r2SCAN+rVV10 gives a gain peak (mostly the antisymmetric N-C stretch of CH3 bonded to N) in the infrared difference spectrum (after less before, reacting groups only, field normal to the surface, 20 cm-1 line width) of the step SiMe3(NMe2) → SiMe3* + NMe2* on clean (100) face of silicon with p(2×2)-ordered buckled dimers (1.2 nm² cell) (remark: not checked against measurements; this method's intensities are noisy on Si and Ge, and weak ones by twofold or more; the product may have lower forms) an IR intensity increase ΔI per cell, as one line of the same peak height of 1.2 km/mol.
DD-RSH-CAM predicts that a gallium substitutional on aluminum in corundum (aluminum(III) oxide) (remark: the host's gap may be too wide) has an ε(2-/0) − E_v of 8.92 eV and an E_c − ε(2-/0) of 1.06 eV.
DFT-HSE06 predicts that a near-interfacial silicon vacancy in a SiO2/Si0.75Ge0.25 heterostructure ((110) orientation, Si0.75Ge0.25 strained in plane to match silicon) (4.5 Å into the Si0.75Ge0.25 from interface 2, at a site bonded to 1 Ge + 3 Si) (remark: one site in one model) has a total spin moment in charge state -2 of 0.00 μB and a min. Si-Ge distance across vacancy (charge state -2) of 2.64 Å.
DFT-r2SCAN gives an adatom of palladium on the Pd–Si-terminated (11-21) facet of Pd2Si in the Fe2P structure (top atoms shifted to the lowest form found in the cut's own cell) (remark: not checked against measurements; the crystal distorts easily, so it may depend on the cell; the path runs obliquely to this direction) a magnitude of the imaginary frequency at the saddle point, across [11-2] of 0.8 THz.
DD-r2SCAN predicts that Mn on Zn's site in wurtzite ZnO in P63mc (net spin 3 μB at charge +2 and 4 μB at charge +1) (remark: from an extrapolated curve; such values missed their lab check) has a reorganisation energy λ for q = +2, starting at the q = +1 equilibrium geometry of 1.00 eV and a HR factor, q = +2, starting at the q = +1 geometry of 20.
DLPNO-CCSD(T)/CBS//B3LYP-D4 plus ωB97M-V/SMD solvation with no outer waters gives [Al(H2O)6]³⁺(aq) + H2PO2⁻(aq) ⇌ [Al(H2PO2)(H2O)5]²⁺(aq) + H2O (ligand, in any protonation state: hypophosphite) (remark: the same calculation in ωB97M-V/SMD missed its lab check; the method's mean absolute error on like measurements is 9.5 log units) a lg K for complex formation at 25 °C of 13.9.
HSE06-D3(BJ)//r2SCAN+rVV10 with a CCSD(T) cluster correction gives the etch step (*O)3Zr(OH) + HCl(g) → (*O)3ZrCl + H2O(g) (HCl replacing OH; Zr in place of the reacting Si atom) on α-cristobalite SiO2(101) surface with 4.9 single silanols/nm² (1.63 nm² cell) (remark: r2SCAN+rVV10 missed its lab check on barriers; a higher saddle may lie on the way; the saddle covers only a later part of the step; the saddle covers only part of the step; the saddle may be that of another motion) an E(TS) − E(adsorbed products) of 0.09 eV.
r2SCAN+rVV10 predicts that HfO2 in the polar orthorhombic Pca2_1 phase ((011) film at 0% biaxial strain, lowest unconstrained path found for polarization reversal in 32 formula units) has a volume per cation at the transition state of 33.59 Å³ and a calculated energy band gap (at the transition state) of 5.01 eV.